Calculated properties

RPBE run on W [Im-3m], ordered substitutional alloy with Ga occupying 1/16 of the W sites, charge-neutral W15Ga cell with Pm-3m symmetry, uniaxial tensile loading along [100], all other stress components relaxed to zero finished: true stress in tension at 1% strain = 3.35 GPa, true stress in tension at 2.5% strain = 7.90 GPa, true stress in tension at 5% strain = 14.3 GPa, true stress in tension at 7.5% strain = 18.7 GPa, true stress in tension at 10% strain = 21.0 GPa, true stress in tension at 12.5% strain = 21.9 GPa
RPBE run on trigonal La2O3 [P-3m1], A-type structure, pulled in tension along [2-1-10], other stress components fully relaxed (remark: past the first instability in r2SCAN) finished: true stress in tension at 7.5% strain = 3.81 GPa, true stress in tension at 10% strain = 5.32 GPa, true stress in tension at 12.5% strain = 6.72 GPa, true stress in tension at 15% strain = 8.03 GPa, true stress in tension at 17.5% strain = 9.18 GPa, true stress in tension at 20% strain = 10.1 GPa